First-principles data

| compound | system | theory | remark | log10 of the forward rate constant in s⁻¹ at 200 °C | log10 of the forward rate constant in s⁻¹ at 300 °C | log10 of the forward rate constant in s⁻¹ at 400 °C |
|---|---|---|---|---|---|---|
| dissociation of adsorbed AlH(N(CH₃)₃) into adsorbed AlH and adsorbed N(CH₃)₃ on Pt(111) | - | harmonic transition-state theory on RPBE//rev-vdW-DF2 | a pose with a barely broken bond is lower | 7.2 | 8.2 | 9.0 |
| reaction H2* → 2 H* on Ru(0001) precovered with 2.9 tmm per nm² | 1.02 nm² cell, tmm: trimethylenemethane | harmonic transition-state theory on RPBE//rev-vdW-DF2 | an adsorbed state may be short-lived | 12.8 | 12.8 | 12.9 |